Calculated properties

reaction Ru(dmbd)(CO)3* → Ru(CH3C(CH)C(CH2)CH3)(CO)3* + H* on Ru(10-15), dmbd: 2,3-dimethylbutadiene; rev-vdW-DF2 (remark: this method missed its lab check; it probably has a faster way to split); forward barrier Ea,fwd, referenced to the adsorbed reactant: 1.26 eV; transition-state energy referenced to the vapour-phase reactant: -2.85 eV
surface reaction SiSiSi_ads → Si2_ads + Si_ads on single-crystal Mo(321); RPBE//rev-vdW-DF2 (remark: an adsorbate's atoms are at most weakly bonded to each other); forward barrier Ea,fwd, referenced to the adsorbed reactant: 0.39 eV
CCCC(a) → 2 C2(a) over the Al/Sc-terminated Al3Sc(111) facet; r2SCAN+rVV10//rev-vdW-DF2 (remark: the same calculation in rev-vdW-DF2 missed its lab check); forward barrier Ea,fwd, referenced to the adsorbed reactant: 0.70 eV
the reaction SiHOC(CH3)(CHC(CH3)(O))* → acac* + SiH* on Ir(111), acac: acetylacetonate; rev-vdW-DF2 (remark: this method missed its lab check); forward barrier Ea,fwd, referenced to the adsorbed reactant: 0.63 eV
dissociation step MoO2(NH)Br2(ad) → MoO2Br2(ad) + NH(ad) on β-Mo2N(001) with mixed Mo/N termination; optB88-vdW//rev-vdW-DF2 (remark: the same calculation in rev-vdW-DF2 missed its lab check); forward barrier Ea,fwd, referenced to the adsorbed reactant: 1.29 eV
N2* dissociation into 2 N* on the Si-terminated (112) surface of tetragonal MoSi2; optB88-vdW//rev-vdW-DF2 (remark: the same calculation in rev-vdW-DF2 missed its lab check; the surface itself rearranges); forward barrier Ea,fwd, referenced to the adsorbed reactant: 1.05 eV; transition-state energy referenced to the vapour-phase reactant: 0.89 eV
dissociation step *HCOOH → *HCO + *OH on the (111) facet of Rh; r2SCAN+rVV10//rev-vdW-DF2 (remark: the same calculation in rev-vdW-DF2 missed its lab check; the slab's lower magnetic state isn't used); forward barrier Ea,fwd, referenced to the adsorbed reactant: 0.45 eV; transition-state energy referenced to the vapour-phase reactant: -0.48 eV
surface reaction SiH2(CH3)2_ads → SiH(CH3)2_ads + H_ads on single-crystal Cu(111); rev-vdW-DF2 (remark: this method missed its lab check); forward barrier Ea,fwd, referenced to the adsorbed reactant: 0.07 eV; transition-state energy referenced to the vapour-phase reactant: -0.41 eV